Computed values

1. ZnO with 50% cation-site Mg doping in the layered-hexagonal (h-BN-type) phase, layers held planar, in-plane lattice fixed to that of wurtzite (0001) at 0% biaxial strain, one Zn24Mg24O48 special quasirandom structure: DFT-r2SCAN (remark: not checked against measurements) energy above the wurtzite film 177.3 meV per formula unit
2. Al-terminated θ-CuAl2(001) surface with one Al atom at 2.3 Å depth replaced by N, N moves off-site on relaxation: rev-vdW-DF2 (remark: this method missed its lab check on pure metals; metastable, as a structure with a displaced host atom lies lower; reference state: metastable, as a structure with a displaced host atom lies lower) impurity segregation energy, E(this site) − E(same site type 4.7 Å deep) 0.01 eV
3. wurtzite GaN, Pt dopant on a Ga site, neutral defect with 3 unpaired electrons, concentration 1 × 10²⁰ cm⁻³, T = 300 K, RTA: r2SCAN + T-matrix and Boltzmann transport (remark: this method missed its lab check; leaves out scattering by the defect's spin or reorientation) phonon frequency f_50 at 50% of the accumulated κ_ph 3.7 THz, phonon mean free path at 50% cumulative thermal conductivity 140 nm
4. alpha-quartz SiO2 (space group No. 154), N-As pair (N_O–As_Si), charge +1, C1 symmetry, atom: the defect's N, with 1 Si and 1 As as neighbours: DFT-r2SCAN Si-N-As angle 129 degrees
5. NH2/NH-terminated β-Si3N4(0001) (6.0 NH2/nm², 6.0 NH/nm²), etch step (*N)2(*NH)HfF + HF(g) + H2O(g) → (*N)2HfF2···*NH2 + H2O(g) (HF adding across the Hf-N back bond (to *NH), with H2O as the proton's relay; Hf in place of the reacting Si atom; the site also has a dative bond to *NH), periodic slab with a lateral area of 1.50 nm²: transition-state theory on rev-vdW-DF2//r2SCAN+rVV10 (remark: r2SCAN+rVV10 missed its lab check on barriers) log10(k/s⁻¹) for barrier crossing from the adsorbed state at 25 °C 7.2, log10(k/s⁻¹) for barrier crossing from the adsorbed state at 250 °C 9.8, log10(k/s⁻¹) for barrier crossing from the adsorbed state at 600 °C 11.2
6. amorphous multicomponent oxide with In, Ga and Zn cations in a mole ratio of 1:3:2, Zn atom (bonded to 4 O at 1.94 to 2.06 Å), quenched structure 7, no defects: r2SCAN with semicore states (remark: such values missed their lab check; a learned potential made the glass) ⁶⁷Zn quadrupolar coupling constant C_Q 22.8 MHz
7. rutile TiO2 with 1 Gd for Ti and 1 interstitial H in 8 formula units, lowest arrangement found, stress-free, space group P1: r2SCAN+rVV10 (remark: not checked against measurements; 4f levels left out) calculated band gap 2.6 eV
8. wurtzite Al0.75Sc0.25N with O on 6.25% of the anion sites and compensating vacancies on 2.08% of the cation sites, (0001) film at +2% biaxial strain, one quasi-random Al35Sc12N45O3 cell: r2SCAN+rVV10 density ρ 3.267 g/cm3, effective frequency of polar phonons polarised perpendicular to c 598 cm-1, effective polar phonon frequency along c 488 cm-1
9. gas-phase reaction Zr(NMe2)(OMe)3 → Zr(OMe)3 + NMe2: a collision-limit estimate on ωB97M(2)//PBE0-D3(BJ) (remark: not checked against measurements) log10 of an upper bound on the high-pressure rate constant in s⁻¹ at 200 °C -19.4, log10 of an upper bound on the high-pressure rate constant in s⁻¹ at 300 °C -12.5, log10 of an upper bound on the high-pressure rate constant in s⁻¹ at 400 °C -7.7
10. Nb-doped β-Ga2O3 (C2/m, 4.17% of Ga sites substituted, 1.6×10²¹ cm⁻³), dopants: neutral and periodic, site neighbors: 6 O, lattice: undoped r2SCAN, site symmetry: m, SOC: off: DFT-r2SCAN (remark: not checked against measurements; dopant states pin the Fermi level, so the carrier count is an estimate) mean energy of the second-lowest majority-spin Nb d level in the conduction band (above the valence band edge) 3.87 eV, bottom of the second-lowest majority-spin Nb d level in the conduction band (above the valence band edge) 3.77 eV, top of the second-lowest majority-spin Nb d level in the conduction band (above the valence band edge) 3.92 eV, filling of the second-lowest majority-spin Nb d level in the conduction band 66 %, share on Nb of the second-lowest majority-spin Nb d level in the conduction band 75 %
11. on Mo(110), the step SiH3OC(CH3)(CHC(CH3)(O))(a) → acac(a) + SiH3(a), acac: acetylacetonate: harmonic transition-state theory on r2SCAN+rVV10//rev-vdW-DF2 (remark: the same calculation in rev-vdW-DF2 missed its lab check on barriers; a lower, chelated state may have been missed; it probably has a faster way to split) 200 °C forward rate constant, log10(k/s⁻¹) 10.7, 300 °C forward rate constant, log10(k/s⁻¹) 11.1, 400 °C forward rate constant, log10(k/s⁻¹) 11.4
12. amorphous InGaZnO4 of low density (4.75 g/cm³), O atom (bonded to 1 In and 2 Zn; 2.53 Å from the defect) at interstitial H (charge +1; as a hydroxyl; nearest metals In at 2.6 Å, In at 2.6 Å, Zn at 3.7 Å, Zn at 3.7 Å and Zn at 3.8 Å): DFT-r2SCAN (remark: not checked against measurements; a learned potential made the glass; without the cell's charged background, about 0.2 eV higher per unit of positive charge; with the core hole its sign may differ) initial-state O 1s binding energy relative to the average for oxygen in the defect-free film -0.62 eV, initial-state O 1s core-level binding energy shift relative to the same atom in the defect-free structure -0.18 eV
13. 2H-MoSe2, interstitial C atom: DFT-HSE06 (remark: a lower state may be missing; this method missed its lab check) most positive thermodynamically stable charge state 0.00 e, minimum stable charge q_min -2 e
14. bare tungsten(110), reaction Hf(NMe2)4 → Hf(NMe2)3* + NMe2* (Hf(NMe2)4 = tetrakis(dimethylamido)hafnium) at a full inhibitor layer of 3-hexyne (bound by hexyne → C6H9* + ½ H2; 3.4 per nm²), less one molecule per cell,, lateral cell area: 1.48 nm²: r2SCAN+rVV10 (remark: not checked against measurements) E_TS − E(separated reactants) 0.44 eV, barrier height measured from the adsorbed state 1.33 eV, change in transition-state energy due to the inhibitor (inhibited − uninhibited, most favorable site on each) 4.03 eV, energy change of reaction from isolated reactants to adsorbed products -0.25 eV
15. a-HfO2 with a surface OH coverage of 6.7 per nm², reaction HfCp2Cl2 → Hf(C5H5)2Cl* + Cl* (HfCp2Cl2 = dichlorobis(cyclopentadienyl)hafnium), lateral cell area: 1.19 nm²: HSE06-D3(BJ)//r2SCAN+rVV10 (remark: r2SCAN+rVV10 missed its lab check on barriers; a lower path may exist; one patch of a glass that a learned potential made) barrier height measured from the adsorbed state 0.71 eV, E_TS − E(separated reactants) -0.99 eV
16. reactant complex of the gas-phase ligand exchange RhCp(CO)2 + Al(CH3)3 → Rh(CH3)(CO)2 + Al(CH3)2Cp, spin singlet: PBE0-D3(BJ)//ωB97X-D3(BJ) (remark: not checked against measurements) ΔH(298 K) relative to separated reactants -52.3 kJ mol⁻¹
17. dissociative electron attachment to gas-phase MoSCl2 yielding Cl⁻ and MoSCl: r2SCAN-D4//ωB97X-D3(BJ) (remark: not checked against measurements) reaction threshold energy from thermochemistry at 0 K 0.65 eV
18. CdTe (space group No. 216), Mg_Cd substitutional defect at a 30° Shockley partial with Cd core, Burgers vector 1/6⟨112⟩, line along ⟨110⟩, glide plane (111), core structure: glide set, unreconstructed, one defect per 18.5 Å of line: HSE06 on r2SCAN geometries (remark: the same calculation in r2SCAN missed its lab check in Si) segregation energy to the dislocation with E_F at VBM + 0.38 eV, sign chosen so that positive means attraction 0.02 eV, segregation energy to the dislocation with E_F at VBM + 1.46 eV, sign chosen so that positive means attraction 0.02 eV
19. clean (0001) surface of ruthenium, Cl atom (in BCl2; bonded to B, and to Ru of the surface; one of 2 alike) of the adsorbed product of the step BCl3 → BCl2* + Cl*, adsorbed at a surface density of 0.99 × 10¹⁴ per cm²: RPBE ΔSCF on r2SCAN+rVV10 geometries (remark: not checked against measurements; the product may have lower forms) Cl 2p3/2 XPS chemical shift referenced to Cl bonded to B in the free BCl3 molecule after addition of the adsorbate-free surface's work function -2.77 eV
20. gaseous IrF5: ωB97M-V//ωB97X-D3(BJ) (remark: a ground state's spin is unsure) GS spin multiplicity 3
21. vapor-phase oxidative addition (OA) step Ir(CH2CHCH2)(CO)3 + HCl → IrH(CH2CHCH2)Cl(CO)3: transition-state theory with Eckart tunneling on PBE0-D3(BJ)//ωB97X-D3(BJ) (remark: the same calculation in ωB97M-V missed its lab check on rates; may be far slower at low pressure) log10 of the high-pressure-limit rate constant (cm³ molecule⁻¹ s⁻¹) at 100 °C -26.3, log10 of the high-pressure-limit rate constant (cm³ molecule⁻¹ s⁻¹) at 200 °C -23.4, log10 of the high-pressure-limit rate constant (cm³ molecule⁻¹ s⁻¹) at 300 °C -21.5, log10 of the high-pressure-limit rate constant (cm³ molecule⁻¹ s⁻¹) at 400 °C -20.2
22. bare platinum(111), inhibitor layer of butanal (bound by butanal → C4H7O* + ½ H2), lateral cell area: 1.67 nm²: RPBE//r2SCAN+rVV10 (remark: r2SCAN+rVV10 missed its lab check on layers' densities and losses) reaction energy per additional molecule on increasing the coverage from 0 to 0.6 nm⁻² -0.04 eV, reaction energy per additional molecule on increasing the coverage from 0.6 to 1.2 nm⁻² -0.12 eV, reaction energy per additional molecule on increasing the coverage from 1.2 to 1.8 nm⁻² -0.06 eV, reaction energy per additional molecule on increasing the coverage from 1.8 to 2.4 nm⁻² 0.18 eV, reaction energy per additional molecule on increasing the coverage from 2.4 to 3.6 nm⁻² -0.08 eV, reaction energy per additional molecule on increasing the coverage from 3.6 to 4.2 nm⁻² -0.49 eV
23. adsorbate-free (111) surface of CoSi2 with Si/Co/Si as its top three atomic layers, surface Co atom (bonded to 4 Si, and to N of the adsorbate; 0.7 Å above the adsorbate-free surface's top heavy atom) beside reacted N2O (split into N2 (on Co) and O (on Si)), adsorbed at a surface density of 0.91 × 10¹⁴ per cm²: PBEsol ΔSCF on r2SCAN+rVV10 geometries (remark: its lab check passed, but had no case like this; other products may be lower) Co 2p3/2 chemical shift referenced to the substrate's own Co 2p3/2 line -0.32 eV
24. AlHBr2* on Al/Sc-terminated Al3Sc(111): RPBE//rev-vdW-DF2 (remark: the same calculation in rev-vdW-DF2 missed its lab check; some starts fell apart, so it may be short-lived) adsorption energy (negative values indicate binding) -1.03 eV, ΔE_f (vs. Al(s), HBr(g), H2(g)) -2.66 eV
25. aqueous species In(C2H5O7P2)(OH)(H2O)3⁻, octahedral, singlet, ligand bound by 2 phosphoryl O, protonated at alcohol O and phosphoryl O; ligand, in any protonation state: 1-hydroxyethane-1,1-diphosphonate: ωB97M-V/SMD//B3LYP-D4 with 12 explicit outer waters total IAO charge on the outer water molecules -0.12 e
26. gas-phase reaction TeMe(NEt2) → TeMe + NEt2: a collision-limit estimate on CCSD(T)//PBE0-D3(BJ) (remark: not checked against measurements; spin-orbit coupling is treated only roughly) log10 of an upper bound on the high-pressure rate constant in s⁻¹ at 200 °C -0.1, log10 of an upper bound on the high-pressure rate constant in s⁻¹ at 300 °C 3.2, log10 of an upper bound on the high-pressure rate constant in s⁻¹ at 400 °C 5.5
27. Ga_Ge point defect in unsupported puckered 2D GeSe: DFT-HSE06 (remark: not checked against measurements) formation energy when neutral (from solid Ga and diamond-structure Ge) 0.04 eV
28. NbI5 + SiH2Cl2 → NbClI4 + SiH2ClI (gas-phase ligand exchange): CCSD(T)//ωB97X-D3(BJ) (remark: not checked against measurements) Δ_rH(298 K) 14.8 kJ mol⁻¹
29. NH2/H-terminated AlN(10-10) (one NH2 per surface Al, one H per surface N), etch step *Al + *NH2 + HF(g) + H2O(g) → *Al-F + H2O(g) + NH3(g) (HF turning NH2 into NH3, with H2O as the proton's relay), periodic slab with a lateral area of 0.93 nm²: HSE06-D3(BJ)//r2SCAN+rVV10 (remark: not checked against measurements) activation barrier (from an intermediate) 0.41 eV, relative TS energy (separated reactants = 0) -1.12 eV, reverse barrier from the adsorbed products 0.28 eV
30. amorphous In-Ga-Zn oxide (In:Ga:Zn = 3:1:2), Ga atom (bonded to 4 O at 1.83 to 1.89 Å) (the higher in coupling of 2 such), defect-free, quenched sample 5: r2SCAN with semicore states (remark: such values missed their lab check; a learned potential made the glass) ⁷¹Ga C_Q 25.9 MHz
31. wurtzite GaN alloyed with Ca and Ti at 16.7% and 16.7% of the cation sites, respectively, zero stress, single Ga32Ca8Ti8N48 SQS, lowest-energy unconstrained switching path found, 48 f.u. reversed: DFT-r2SCAN (remark: not checked against measurements) ferroelectric switching barrier 68.8 meV per formula unit
32. CNH(a) → NH(a) + C(a) on the nickel (111) surface: rev-vdW-DF2 (remark: this method missed its lab check) activation energy from the adsorbed reactant 1.55 eV